formula & case & theory & remark & pK_a at 25 °C \\
\hline
loss of H⁺ from C5H9NO4 to give C5H8NO4⁻ in water & ligand, in any protonation state: L-glutamate & PBE0-D3(BJ)/SMD//B3LYP-D4 with no outer waters and a literature proton hydration energy & the same calculation in ωB97M-V/SMD missed its lab check; the method's mean absolute error on like measurements is 3.8 log units & 5.9 \\
reaction [Ce(C3H2O4)(H2O)8]⁺ ⇌ [Ce(C3H2O4)(OH)(H2O)6] + H2O + H⁺ in aqueous solution & ligand, in any protonation state: malonate & r2SCAN-D4/SMD//B3LYP-D4 with 12 explicit outer waters & the same calculation in ωB97M-V/SMD missed its lab check; the method's mean absolute error on like measurements is 2.6 log units; Ce's f orbital was held fixed, which can move it by several kJ/mol & 2.1 \\
aqueous deprotonation reaction [Bi(OH)2(H2O)4]⁺ → [Bi(OH)3(H2O)] + H⁺ + 2 H2O & - & PBE0-D3(BJ)/SMD//B3LYP-D4 with 12 explicit outer waters & the same calculation in ωB97M-V/SMD missed its lab check; the method's mean absolute error on like measurements is 2.2 log units & 4.8 \\
acid ionization reaction C10H15N2O8⁻(aq) ⇌ H⁺(aq) + C10H14N2O8²⁻(aq) & ligand, in any protonation state: ethylenediaminetetraacetate & r2SCAN-D4/SMD//B3LYP-D4 with no outer waters and a literature proton hydration energy & the same calculation in ωB97M-V/SMD missed its lab check; the method's mean absolute error on like measurements is 3.4 log units & 3.9 \\